Simulation summary

## LaHfPt2Al (space group I-4m2)
DFT (r2SCAN) results
ε″ (interband, 0.5 eV): 57
ε″ (interband, 0.75 eV): 38
ε″ (interband, 1 eV): 42
ε″ (interband, 1.25 eV): 28
ε″ (interband, 1.5 eV): 26
ε″ (interband, 2 eV): 13

## Ba3RhAu2 (space group Pnma)
DFT (r2SCAN) results
average net Bader charge per Ba atom: 1.16 e
average net Bader charge per Rh atom: -0.98 e
average net Bader charge per Au atom: -1.25 e

## C8H6CaO5 (space group P21/c)
r²SCAN+rVV10 results
V/N: 11 Å³/atom

## LiTl3F6 (space group Fm-3m)
hybrid DFT (HSE06) results
computed band gap: 4.3 eV